| Crystal | System | Method | ¹³C isotropic hyperfine parameter a_iso [MHz] | Dipolar ¹³C hyperfine coupling constant T (A∥ = a_iso + 2T) [MHz] | net spin within the atom's Voronoi cell [electrons] |
|---|---|---|---|---|---|
| 4H-SiC | Al_Si–C_i, 4H polytype, charge 0, spin 1/2, on the quasi-cubic site of Si, about Cs symmetry, nucleus: C with 3 Si at 1.85 to 1.86 Å and 1 Al at 1.94 Å, 2.84 Å from the atom with the most spin, mean of 2 alike | DD-PBE0 on HSE06 geometries | 12.2 | 1.34 | 0.012 |